Computed values

According to DFT-r2SCAN, an O atom (bonded to 2 In and 1 Ga; 3.51 Å from the defect) at an O vacancy holding two H (charge 0; as two H on metals; the missing O was bonded to 3 In and 1 Zn; nearest metals In at 1.8 Å, Zn at 2.0 Å, In at 2.2 Å, In at 2.6 Å and Ga at 3.5 Å) in amorphous-phase InGaZnO4 (remark: not checked against measurements; a learned potential made the glass; includes a lasting rearrangement of the glass; with the core hole its sign may differ) has an O 1s binding energy shift without final-state effects, relative to the O average in the defect-free film of -0.33 eV and an initial-state contribution to the O 1s binding energy shift, referenced to the same atom with no defect present of -0.23 eV.
At the r²SCAN+rVV10 on rev-vdW-DF2 geometries level, an ordered monolayer of the alcohol C8H18O (R-OH → RO* + ½ H2, R = octyl) on bare Ru(0001) (5.29 molecules per nm², 1 per cell) (remark: this kind of calculation missed its lab check; such changes were mostly too negative) shows an overlayer-induced change in work function ΔW of -2.14 eV.
According to rev-vdW-DF2, atomic Al adsorbed on Al/Ni-terminated NiAl(110) precovered with 12.2 Al per nm² (1.64 nm² cell) (remark: the surface itself rearranges) has a minimum Al(ads)-Al(surf) bond distance of 2.71 Å and a minimum bond length from adsorbed-species aluminum to surface nickel of 2.81 Å.
According to ωB97M-V//ωB97X-D3(BJ), the gas-phase dissociation Zn(NEtMe)⁺ → Zn⁺ + NEtMe (remark: not checked against measurements; the ion is at best metastable) has an energy of dissociation at 0 K of 2.59 eV.
According to RPBE//rev-vdW-DF2, IrO(chd) adsorbed on Ir(111) (chd: 1,3-cyclohexadiene) (remark: the same calculation in rev-vdW-DF2 missed its lab check) has a formation energy referenced to solid Ir and gas-phase CH4, H2O and H2 of 8.45 eV.
According to PBEsol ΔSCF on r²SCAN+rVV10 geometries, a surface Mg atom (bonded to 5 O, and to O of the adsorbate; 0.1 Å above the adsorbate-free surface's top heavy atom; one of 2 alike) beside reacted acetylacetone (enol) (split into C5H7O2 (on Mg) and H (on O)) on clean (100)-oriented MgO surface (coverage 0.71 per nm²) (remark: other products may be lower) has a Mg 2p3/2 CLS relative to the substrate component of 0.53 eV.
According to PBEsol (partly with r²SCAN force constants) + T-matrix and Boltzmann transport, Sb on the In site in InP (charge +2, no free-carrier scattering, 1e20 defects/cm³) (remark: the same calculation in r2SCAN missed its lab check on dopants that give free carriers; the defect's scattering is probably a little low) has a mean phonon-defect scattering rate at 0.5 THz (force-constant perturbation only) of 0.0074 ns⁻¹, a mean phonon-defect scattering rate at 1 THz (force-constant perturbation only) of 0.17 ns⁻¹, a mean phonon-defect scattering rate at 1.5 THz (force-constant perturbation only) of 8.4 ns⁻¹, a mean phonon-defect scattering rate at 2 THz (force-constant perturbation only) of 49 ns⁻¹ and a mean phonon-defect scattering rate at 3 THz (force-constant perturbation only) of 18 ns⁻¹.
According to r²SCAN on r²SCAN+rVV10 geometries, a surface Pt atom (bonded to 9 Pt, and to Mo of the adsorbate; 0.1 Å below the adsorbate-free surface's top heavy atom) beside the adsorbed product of the step Mo(CO)6 → Mo(CO)5* + CO* on pristine Pt(111) (coverage 0.94 per nm²) (remark: the program warned about the relaxation's electronic state; the product may have lower forms) has a net Bader charge of the platinum atom in the ground state of -0.20 e and a Q_Bader of Pt (final state, incl. core-hole charge) of -0.13 e.
According to HISS, vacant O site near the boundary between non-crystalline Al2O3 and non-crystalline InGaZnO4 (5.1 Å into the amorphous Al2O3 from interface 1, at a site bonded to 4 Al, Fermi level at the VBM of amorphous InGaZnO4, against O2 molecules) (remark: one site in one model; not checked against measurements) has an E_f (q = +1) of 2.93 eV and an E_f (q = 0) of 6.98 eV.
At the r²SCAN+rVV10 level, the reaction [C2H3O2]* + HfCl4 → Cl* + [C2H3O2]HfCl3 at a full inhibitor layer of acetic acid (bound by AcOH + OH* → C2H3O2* + H2O; 3.4 per nm²), less one molecule per cell, on amorphous SiO2 with 4.1 OH per nm² (1.45 nm² cell) (remark: one patch of a glass that a learned potential made; the slab has a lower form) shows a r‡(Hf–O) for the reacting atoms of 2.48 Å, a r‡(Cl–Si) for the reacting atoms of 2.49 Å, a r‡(Hf–Cl) for the reacting atoms of 2.51 Å and a r‡(O–Si) for the reacting atoms of 1.83 Å.
According to DFT (LDA), polar o-Hf0.5Zr0.5O2 with 6.25% of the cations replaced by La and 1.56% of the O sites left vacant as compensation ((111) film at -3% biaxial strain, one quasi-random Hf15Zr15La2O63 cell) (remark: not checked against measurements) has an a-axis lattice constant of 5.155 Å, a b-axis lattice constant of 4.989 Å and a lattice constant c of 5.044 Å.
According to DFT-PBEsol, Mo30Si45O25 in amorphous form (melt-quenched) (remark: its elements have begun to separate, so it may depend on the cell's size; a learned potential made the glass) has a typical distance from O to the nearest atom of the same element of 2.56 Å, a typical O-to-nearest-Mo distance of 3.41 Å, a typical O-to-nearest-Si distance of 1.64 Å, a typical distance from Mo to the nearest atom of the same element of 2.70 Å, a typical Mo-to-nearest-Si distance of 2.46 Å and a typical distance from Si to the nearest atom of the same element of 2.51 Å.
At the detailed balance with unit sticking on optB88-vdW//rev-vdW-DF2 level, SiF3N(CH3)2/δ-Ni2Si(100) (Ni-terminated, axes b < a < c) (remark: the same calculation in rev-vdW-DF2 missed its lab check on binding energies) shows a log10 of the rate constant for desorption in s⁻¹ at 200 °C of 6.3, a log10 of the rate constant for desorption in s⁻¹ at 300 °C of 8.3 and a log10 of the rate constant for desorption in s⁻¹ at 400 °C of 9.7.
According to CCSD(T)//ωB97X-D3(BJ), the reaction SiOI(g) + e⁻ → SiO⁺(g) + I(g) + 2e⁻ (remark: not checked against measurements) has a 0 K thermochemical limit for the reaction of 11.98 eV.
According to harmonic transition-state theory on rev-vdW-DF2, the reaction CoI* → Co* + I* on Si-terminated CoSi2(111) (remark: this method missed its lab check on barriers) has a log₁₀ of the forward rate constant k_f (s⁻¹) at 200 °C of 8.5, a log₁₀ of the forward rate constant k_f (s⁻¹) at 300 °C of 9.1, a log₁₀ of the forward rate constant k_f (s⁻¹) at 400 °C of 9.6 and a log10 of the backward rate constant in site⁻¹ s⁻¹ at 300 °C and unit coverages of 8.7.
According to ωB97M-V//ωB97X-D3(BJ), gaseous WF5(NHMe) (name: pentafluoro(methylamido)tungsten) (remark: the ion is at best metastable) has a positive-ion energy change on relaxing from the neutral's geometry of -1.09 eV.